| Crystal | Space group | Method | Formation enthalpy [eV atom⁻¹] | measured |
|---|---|---|---|---|
| CuTe (copper(II) telluride) | P3m1, No. 156 | DFT-r2SCAN | -0.06 | CuTe (Pmmn): formation enthalpy -6 kcal/mol, or -0.13 eV/atom (298 K) |